DFT results

crystal  space group  functional  calculated smallest direct gap [eV]
AlB3N4  Imm2  HSE06@PBE  4.322